crystal & space group & case & method & strain energy E$_{s}$ [meV atom⁻¹] & direction-averaged in-plane stress σ$_{ip}$ (positive for tension) [GPa] \\
\hline
GaAlPSb & R3m & +1% biaxial strain in the (0001) plane & MACE-MPA-0 (machine-learned potential) & 1.974 & 1.264 \\